Computed values

delafossite YCuO2 in R-3m, substitutional Cd on the Cu site, 1 in every 7 substituted by DFT (r2SCAN) => substitutional energy 1.11 eV
Pd-Hg compound Pd4Hg3 in Immm by DFT (LDA) => DOS near EF (about ±0.4 eV) 0.384 states/eV per atom
Fr8Hg2As3P in Pm by DFT (r2SCAN) => mixing enthalpy with respect to R-3m Fr4HgP2 and R-3m Fr4HgAs2 0.417 meV atom⁻¹
ScAu2Zn2Ga in P-3m1, (11-20) surface, 8.9 Å film by DFT-PBEsol => workfunction 4.31 eV
Zr-Fe-Cu compound Zr3Fe2Cu in P4/mmm, (110) face, d_slab = 8.8 Å by SCAN+rVV10 (remark: doubtful: it includes the strain energy of another functional's geometry) => γ_surf 2.10 J/m²
L12 TaCo3 in Pm-3m, (311) surface, 4.3 Å film by DFT-PBEsol => DOS near EF (about ±0.2 eV) 1.359 states/eV per atom, degree of spin polarisation around EF -43.48 %, maximum site-projected spin moment 1.282 μ_B
beta-molybdenum monoboride, (100) face, d_slab = 6.3 Å by DFT (r2SCAN) => DOS near EF (about ±0.2 eV) 0.583 states/eV per atom
titanium tantalum niobium selenide Ti2TaNbSe8 in Cm by r²SCAN-L => calculated energy gap 0.00 eV
barium gallium silicide Ba3Ga2Si2 in C2/m, substitutional Ge on the Si site, 1 in every 10 substituted by PET-OMat-S (machine-learned potential) => substitutional energy -0.40 eV
strontium indium gallium sulfide SrInGaS4 in I222 by DFT-PBEsol => median of the energy distribution of optical transitions 5.730 eV, mixing enthalpy with respect to I422 SrIn2S4 and I422 SrGa2S4 2.833 meV atom⁻¹
stillwellite-type LaBSiO5 in P31, neutral O self-interstitial, supercell size: 24 atoms by HISS => calculated largest gap near EF 7.269 eV, calculated occupied-unoccupied gap 7.269 eV
Ho3CuSiS7 in P63 by DFT-PBEsol => maximum site-projected spin moment 3.722 μ_B
Mn2Pt9Sn in P4/mmm, neutral Pt vacancy (site 2 of 4), 24-atom cell, from the pure elements by DFT (r2SCAN) => defect formation energy 1.53 eV
Nb-Ru-Ir compound Nb4Ru5Ir in P-1, neutral vacancy on the Nb sublattice (9-fold site), vs. pure elements, 30 atoms/cell by DFT-PBEsol => defect formation energy 3.33 eV
iridium silver germanide IrAgGe2 in Pmn21, (100) face, d_slab = 7.4 Å by DFT-PBEsol => average nearest-neighbor distance 2.455 Å, slab thickness d between the centres of the outermost atoms 6.499 Å, minimum atomic pair distance r_min 2.368 Å
Pt-Ag-Cu-Al compound PtAgCu5Al in R3m, substitutional Pb on the Ag site, 1 in every 4 substituted by DFT-PBEsol => DOS near EF (about ±0.4 eV) 0.329 states/eV per atom
Co-Li-Zn-Ga compound Co6LiZnGa4 in I4/mmm by DFT-PBEsol => longitudinal wave speed cL in a polycrystal 5.872 km/s, transverse acoustic velocity vT in polycrystalline form 3.271 km/s, elastic Debye temperature θD 484.1 K
Nb-Mn-Fe compound Nb8Mn5Fe3 in Pm-3m by PBEsol+DMFT => largest local d moment surviving at long times in the paramagnet 0.882 μ_B, maximum equal-time d-shell moment 1.900 μ_B, quasiparticle mass renormalization 1.849
Mo6TlS8 in R-3, Cl substituting for S (3-fold site), 1 in 16 by rSCAN => DOS near EF (about ±0.4 eV) 0.548 states/eV per atom
V4W3 in I4/mmm, (001) surface, 10.6 Å film by r²SCAN+SOC => DOS near EF (about ±0.2 eV) 1.091 states/eV per atom
SrZrO3 (strontium zirconate) in Pnma, substitutional Ge on the O site (site 1 of 2), 1 in every 24 substituted by hybrid DFT (HSE06) => calculated largest gap near EF 1.931 eV, calculated occupied-unoccupied gap 1.510 eV, total spin moment per cell 2 μ_B, maximum site-projected spin moment 0.723 μ_B
wurtzite CdS in P63mc, Mo substituting for Cd, 1 in 18 by BEEF-vdW (remark: doubtful) => total spin moment per cell 0.252 μ_B, maximum site-projected spin moment 0.200 μ_B
Ga4Al2As5P in C222 by DFT (r2SCAN) => average volume per atom 22.4 A^3/atom
scandium zirconium selenide Sc6ZrSe8 in I4/mmm by DFT (r2SCAN) => a-axis lattice constant 7.672 Å, length of lattice vector c 10.87 Å
Ag4SiO4 (silver orthosilicate) in P42/n, substitutional Sb on the Si site, 1 in every 4 substituted by DFT (r2SCAN) => a-axis lattice constant 7.591 Å, length of lattice vector c 4.701 Å, mean dopant-site bond length (CN = 4) 1.920 Å, relative change in mean atomic volume 3.541 %
NbTe4 (niobium tetratelluride) in C2/c, substitutional Fe on the Nb site, 1 in every 6 substituted by N12 (remark: doubtful: the moment doesn't fit the electron count, so bands are partly filled on this k-mesh) => total spin moment per cell 2.553 μ_B, maximum site-projected spin moment 2.276 μ_B
CoNiCu2 in P3m1, neutral Ni vacancy, 36-atom cell by DFT (r2SCAN) => DOS near EF (about ±0.4 eV) 0.683 states/eV per atom, degree of spin polarisation around EF -58.40 %, maximum site-projected spin moment 2.009 μ_B
TiNb in P4/nmm by DFT-PBEsol => average volume per atom 17.0 A^3/atom
orthorhombic nickel germanide by SG4 => DOS near EF (about ±0.4 eV) 0.328 states/eV per atom
Sr-Ca compound Sr2Ca in I4/mmm, (110) face, d_slab = 11.6 Å by r²SCAN+D4 => γ_surf 0.42 J/m²
KZn4P3 in R-3m, Ga substituting for Zn (4-fold site), 1 in 16 by hybrid DFT (HSE06) (remark: doubtful: it includes the strain energy of another functional's geometry) => substitutional energy 0.74 eV
V-Fe-Pd-Pt compound VFe2PdPt5 in Fmm2 by DFT (r2SCAN) (remark: doubtful) => DOS near EF (about ±0.4 eV) 0.588 states/eV per atom, degree of spin polarisation around EF -43.53 %, maximum site-projected spin moment 3.333 μ_B, mixing enthalpy with respect to Fmmm VFe2Pd6 and Fmmm VFe2Pt6 -4.933 meV atom⁻¹